{"compound": "monoclinic SrZn₂Sn₂", "space_group": "P2₁/m", "system": "(010) surface plane, 6.8 Å film", "method": "hybrid DFT (HSE06)", "remark": "doubtful: it includes the strain energy of another functional's geometry", "surface energy [J m-2]": 0.64}